Computed values

When AsCa2H (P-3m1) is calculated with HSE06 (remark: without LO-TO splitting), the top zone-centre optical mode is 502 cm⁻¹.

When ordered SnSSe0.5Te0.5 (P3m1) (under uniaxial strain of +1% in the [1-100] direction, other dimensions fixed) is calculated with LDA (VWN), the DOS near EF (about ±0.2 eV) is 0.230 states/eV per atom.

When cristobalite-like boron phosphate (under 12 GPa) is calculated with PET-OMAD-S (machine-learned potential) (remark: without LO-TO splitting), the top zone-centre optical mode is 1081 cm⁻¹.

We ran SevenNet-0 (machine-learned potential) on ordered BaCdSi0.25Ge0.75 (I4mm) and found that its arithmetic mean of the Voigt and Reuss shear moduli is 9.73 GPa, its Young's modulus (Voigt–Reuss–Hill average) is 26.09 GPa, its C11 is 41.67 GPa, its C12 is 20.92 GPa, its C13 is 22.27 GPa and its C33 is 32.14 GPa.

When CdZn2In2O6 (R3m) (at 2.5 GPa) is calculated with N12, the volume is 13.1 Å3/atom.

When Rh3NiGa2 (P-3m1) (+2.25% shear strain between [0001] and [11-20]) is calculated with r2SCAN, the min. optical phonon freq. at Γ (imag. as negative) is 130.7 cm⁻¹.

When Li2TiTeO6 (R3) is calculated with PBEsol, the bulk elastic modulus is 84 GPa.

When Cu3Ir2Pt (P-6m2) (+0.75% isotropic strain within the (0001) plane) is calculated with r2SCAN-L, the calculated band gap is 0.00 eV.

We ran MACE-MPA-0 (machine-learned potential) on TeZr5 (Cmmm) (under 8 GPa) and found that its min. optical phonon freq. at Γ (imag. as negative) is 49.86 cm⁻¹.

When AlH5Na2 (P4/mmm) is calculated with PBEsol+D3(BJ), the conduction-band effective mass is 0.43 mₑ.

We ran r2SCAN on LaSF (lanthanum fluoride sulfide) (P63/mmc) and found that its energy difference ΔE with respect to the P4/nmm phase is 30.19 meV per atom.

When ordered Sc0.5In0.25Al0.25N (R3m) (+2.25% isotropic strain within the (0001) plane) is calculated with HSE06, the calculated band gap is 2.07 eV.